Calculated properties

## CaMgGeO4 [Pnma]
DFT-r2SCAN results
electron density of states mass: 0.44 m_e
effective density of conduction states at 300 K: 7.3e+18 per cm³
distance to the next conduction band: 1.11 eV
hole mass: 4.4 m_e
hole density of states mass: 6.0 m_e
effective density of valence states at 300 K: 3.7e+20 per cm³

## Li4IBr2Cl [Pmn21]
r2SCAN+rVV10 results
electron density of states mass: 0.41 m_e
effective density of conduction states at 300 K: 6.6e+18 per cm³
distance to the next conduction band: 1.23 eV
hole mass: 5.1 m_e
hole density of states mass: 9.7 m_e
effective density of valence states at 300 K: 7.6e+20 per cm³

## orthorhombic Ni4Nb2O9 [Pbcn]
r2SCAN+U results
electron density of states mass: 4.5 m_e
effective density of conduction states at 300 K: 2.4e+20 per cm³
distance to the next conduction band of its spin: 0.00 eV
distance to the conduction bottom of the other spin: 0.26 eV
hole mass: 5.4 m_e
hole density of states mass: 5.5 m_e

## TiMo(PO4)3 [R3c]
r2SCAN+U results
electron density of states mass: 9.7 m_e
effective density of conduction states at 300 K: 7.6e+20 per cm³
distance to the next conduction band of its spin: 0.00 eV
hole density of states mass: 14 m_e
effective density of valence states at 300 K: 1.3e+21 per cm³
distance to the next valence band of its spin: 0.94 eV

## C10H14Br2Ru [P-1]
r2SCAN+rVV10 results
electron density of states mass: 5.5 m_e
effective density of conduction states at 300 K: 3.2e+20 per cm³
distance to the next conduction band: 0.05 eV
hole mass: 18 m_e
hole density of states mass: 9.5 m_e
effective density of valence states at 300 K: 7.4e+20 per cm³

## BaYBO4 [P21/m]
DFT-r2SCAN results
electron density of states mass: 2.0 m_e
effective density of conduction states at 300 K: 7e+19 per cm³
distance to the next conduction band: 0.16 eV
hole mass: 2.6 m_e
hole density of states mass: 6.1 m_e
effective density of valence states at 300 K: 3.8e+20 per cm³

## KFe2Mo2O10H3 [C2/m]
r2SCAN+U results
electron density of states mass: 5.2 m_e
effective density of conduction states at 300 K: 3e+20 per cm³
distance to the next conduction band of its spin: 0.03 eV
hole mass: 14 m_e
hole density of states mass: 17 m_e
effective density of valence states at 300 K: 1.7e+21 per cm³

## Li2HgAlF8 [Cmmm]
DFT-r2SCAN results
electron density of states mass: 11 m_e
effective density of conduction states at 300 K: 8.9e+20 per cm³
distance to the next conduction band of its spin: 4.27 eV
hole mass: 1.5 m_e
hole density of states mass: 9.8 m_e
effective density of valence states at 300 K: 7.6e+20 per cm³

## CeCm3(PO4)4 [Cm]
r2SCAN+U results
electron density of states mass: 15 m_e
effective density of conduction states at 300 K: 1.4e+21 per cm³
distance to the next conduction band of its spin: 0.06 eV
distance to the conduction bottom of the other spin: 0.51 eV
hole density of states mass: 21 m_e
effective density of valence states at 300 K: 2.4e+21 per cm³

## RbLiPdF6 [P312]
DFT-r2SCAN results
electron density of states mass: 21 m_e
effective density of conduction states at 300 K: 2.4e+21 per cm³
distance to the next conduction band: 0.01 eV
hole mass: 19 m_e
hole density of states mass: 24 m_e
effective density of valence states at 300 K: 2.9e+21 per cm³

## CsNaSrCl4 [P21/m]
r2SCAN+rVV10 results
electron density of states mass: 0.46 m_e
effective density of conduction states at 300 K: 7.9e+18 per cm³
distance to the next conduction band: 1.15 eV
hole mass: 3.3 m_e
hole density of states mass: 6.6 m_e
effective density of valence states at 300 K: 4.3e+20 per cm³

## CaSn2Br6 [C2/m]
r2SCAN+rVV10 results
electron density of states mass: 0.73 m_e
effective density of conduction states at 300 K: 1.5e+19 per cm³
distance to the next conduction band: 0.63 eV
hole mass: 1.2 m_e
hole density of states mass: 1.9 m_e
effective density of valence states at 300 K: 6.5e+19 per cm³

## Rb2HfSi2O7 [P21/m]
DFT-r2SCAN results
electron density of states mass: 0.53 m_e
effective density of conduction states at 300 K: 9.7e+18 per cm³
distance to the next conduction band: 0.47 eV
hole mass: 2.5 m_e
hole density of states mass: 3.7 m_e
effective density of valence states at 300 K: 1.8e+20 per cm³

## Cs4HTeBr [I4mm]
r2SCAN+rVV10 results
electron density of states mass: 0.44 m_e
effective density of conduction states at 300 K: 7.3e+18 per cm³
distance to the next conduction band: 0.55 eV
hole mass: 2.7 m_e
hole density of states mass: 6.3 m_e
effective density of valence states at 300 K: 3.9e+20 per cm³

## C21H15F2NO [P21]
r2SCAN+rVV10 results
electron density of states mass: 11 m_e
effective density of conduction states at 300 K: 9.2e+20 per cm³
distance to the next conduction band: 0.00 eV
hole mass: 18 m_e
hole density of states mass: 12 m_e
effective density of valence states at 300 K: 1e+21 per cm³

## Rb2LiScF6 [Fm-3m]
DFT-r2SCAN results
electron density of states mass: 24 m_e
effective density of conduction states at 300 K: 3e+21 per cm³
distance to the next conduction band: 0.00 eV
hole mass: 4.8 m_e
hole density of states mass: 17 m_e
effective density of valence states at 300 K: 1.7e+21 per cm³

## Ag2GaAsSe4 [I-4]
r2SCAN+rVV10 results
electron density of states mass: 0.94 m_e
effective density of conduction states at 300 K: 2.3e+19 per cm³
distance to the next conduction band: 0.43 eV
hole mass: 0.76 m_e
hole density of states mass: 1.9 m_e
effective density of valence states at 300 K: 6.7e+19 per cm³

## Na2Sm2PaS6 [C2/m]
r2SCAN+rVV10 results
electron density of states mass: 1.1 m_e
effective density of conduction states at 300 K: 2.9e+19 per cm³
distance to the next conduction band of its spin: 0.15 eV
distance to the conduction bottom of the other spin: 0.09 eV
hole mass: 25 m_e
hole density of states mass: 9.2 m_e

## Cs2Ga2O(BO3)2 [P21/c]
DFT-r2SCAN results
electron density of states mass: 0.47 m_e
effective density of conduction states at 300 K: 8e+18 per cm³
distance to the next conduction band: 0.95 eV
hole mass: 14 m_e
hole density of states mass: 11 m_e
effective density of valence states at 300 K: 9.4e+20 per cm³

## Fr(NH3)NH2 [Pnma]
DFT-r2SCAN results
electron density of states mass: 0.37 m_e
effective density of conduction states at 300 K: 5.6e+18 per cm³
distance to the next conduction band: 1.31 eV
hole mass: 8.5 m_e
hole density of states mass: 13 m_e
effective density of valence states at 300 K: 1.2e+21 per cm³

## Na2LuMoO4(PO4) [Ibca]
DFT-r2SCAN results
electron density of states mass: 5.2 m_e
effective density of conduction states at 300 K: 3e+20 per cm³
distance to the next conduction band: 0.00 eV
hole mass: 12 m_e
hole density of states mass: 13 m_e
effective density of valence states at 300 K: 1.2e+21 per cm³

## La3YSe6 [R-3]
r2SCAN+rVV10 results
electron density of states mass: 6.4 m_e
effective density of conduction states at 300 K: 4e+20 per cm³
distance to the next conduction band: 0.00 eV
hole mass: 1.6 m_e
hole density of states mass: 2.4 m_e
effective density of valence states at 300 K: 9.2e+19 per cm³

## Na5CaH7 [Cmcm]
DFT-r2SCAN results
electron density of states mass: 1.0 m_e
effective density of conduction states at 300 K: 2.5e+19 per cm³
distance to the next conduction band: 0.00 eV
hole mass: 3.2 m_e
hole density of states mass: 8.2 m_e
effective density of valence states at 300 K: 5.9e+20 per cm³

## Na6CdO4 [P42/nmc]
DFT-r2SCAN results
electron density of states mass: 0.35 m_e
effective density of conduction states at 300 K: 5.2e+18 per cm³
distance to the next conduction band: 2.38 eV
hole mass: 10 m_e
hole density of states mass: 21 m_e
effective density of valence states at 300 K: 2.4e+21 per cm³

## KAgReCl6 [P-31c]
r2SCAN+rVV10 results
electron density of states mass: 8.4 m_e
effective density of conduction states at 300 K: 6.1e+20 per cm³
distance to the next conduction band of its spin: 0.00 eV
hole mass: 9.4 m_e
hole density of states mass: 8.0 m_e
effective density of valence states at 300 K: 5.7e+20 per cm³

## Ta2Ru3Si2 [R3m]
DFT-r2SCAN results
electron density of states mass: 0.67 m_e
effective density of conduction states at 300 K: 1.4e+19 per cm³
distance to the next conduction band: 0.92 eV
hole mass: 0.57 m_e
hole density of states mass: 1.5 m_e
effective density of valence states at 300 K: 4.7e+19 per cm³

## C12H8Cl2CuN4 [P21/c]
r2SCAN+rVV10 results
electron density of states mass: 20 m_e
effective density of conduction states at 300 K: 2.2e+21 per cm³
distance to the next conduction band of its spin: 0.00 eV
hole mass: 8.6 m_e
hole density of states mass: 7.6 m_e
effective density of valence states at 300 K: 5.2e+20 per cm³

## LaZnCl5 [C2/c]
r2SCAN+rVV10 results
electron density of states mass: 24 m_e
effective density of conduction states at 300 K: 3e+21 per cm³
distance to the next conduction band: 0.00 eV
hole mass: 6.0 m_e
hole density of states mass: 8.1 m_e
effective density of valence states at 300 K: 5.8e+20 per cm³

## HgInAlTe4 [I-4]
r2SCAN+rVV10 results
electron density of states mass: 0.17 m_e
effective density of conduction states at 300 K: 1.8e+18 per cm³
distance to the next conduction band: 0.26 eV
hole mass: 0.62 m_e
hole density of states mass: 1.7 m_e
effective density of valence states at 300 K: 5.6e+19 per cm³

## Tl2SmErS4 [P2/m]
r2SCAN+rVV10 results
electron density of states mass: 1.3 m_e
effective density of conduction states at 300 K: 3.7e+19 per cm³
distance to the next conduction band: 0.01 eV
hole mass: 0.36 m_e
hole density of states mass: 0.39 m_e
effective density of valence states at 300 K: 6.2e+18 per cm³

## C7H3Br2NO [P-1]
r2SCAN+rVV10 results
electron density of states mass: 6.8 m_e
effective density of conduction states at 300 K: 4.5e+20 per cm³
distance to the next conduction band: 0.04 eV
hole mass: 8.9 m_e
hole density of states mass: 9.5 m_e
effective density of valence states at 300 K: 7.4e+20 per cm³

## Y(BH4)3 [Fm-3c]
DFT-r2SCAN results
electron density of states mass: 3.7 m_e
effective density of conduction states at 300 K: 1.8e+20 per cm³
distance to the next conduction band: 0.00 eV
hole mass: 1.4 m_e
hole density of states mass: 3.0 m_e
effective density of valence states at 300 K: 1.3e+20 per cm³